Task: estimate the DFT-PBEsol result for Na4Cu2Ti2S7Cl (space group #25) (middle pair).
Answer: shortest Cl–Cl distance 4.015 angstrom

Task: estimate the hybrid DFT (HSE06) result for ZrTi3O8 (space group Cm).
Answer: calculated width of the largest electronic gap close to EF 3.746 eV and calculated E_gap (HOMO-LUMO) 3.746 eV

Q: What does PET-OMat-S (machine-learned potential) give for L12 TaCo3 (space group #221)?
A: The heat of formation is -0.24 eV per atom.

Task: estimate the DFT-PBE result for SnSi5C2 (space group Cm).
Answer: heat of formation 0.31 eV per atom

Task: estimate the DFT-PBE result for a neutral Nb vacancy defect in high-temperature tetragonal NbPO5 (28-atom cell) (remark: doubtful).
Answer: net spin magnetisation per cell 5 Bohr magnetons

Task: estimate the PET-MAD-S 1.6 (machine-learned potential) result for ordered In0.5Al0.5As0.75Sb0.25 (space group #25).
Answer: transverse wave speed cT in a polycrystalline solid 2.451 km s⁻¹ and elastic-constant Debye temperature TD 271.0 K

Task: estimate the WC result for substitutional Ga on the Ge site (site 3 of 9) in ordered Sn0.25Ge0.75 (space group #156) (1 in 27) (remark: doubtful: it includes the strain energy of another functional's geometry).
Answer: substitution energy -0.08 eV

Task: estimate the optB88-vdW result for an isolated sheet of TaMoS4 (space group #8) (1 layer).
Answer: heat of formation -1.10 eV per atom

Task: estimate the DFT-PBEsol result for Ga substituting for Ge in Ba2ZnGe2O7 (space group P-421m) (1 in 4).
Answer: calculated width of the largest electronic gap close to EF 3.175 eV and calculated E_gap (HOMO-LUMO) 0.000 eV

Task: estimate the DFT (LDA) result for cubic ZnTe.
Answer: lattice constant a 5.995 angstrom, D_calc 5.949 g/cm^3, avg. NN distance rNN 2.596 angstrom and mean bond length at the Zn site for 4-fold coordination 2.596 angstrom
When it is measured, a = 6.101 Å (zincblende, 298 K) and the density is 5.636 g/cm³ (300 K).

Task: estimate the DFT-PBEsol result for InAl2N3 (space group #156).
Answer: lattice constant a 3.244 angstrom and unit-cell parameter c 15.88 angstrom

Q: What does DFT (r2SCAN) give for substitutional Cd on the Sc site in CuScSe2 (space group #122) (12.5% Cd)?
A: The net spin magnetisation per cell is 0.999 Bohr magnetons and the maximum atom-resolved spin moment is 0.122 Bohr magnetons.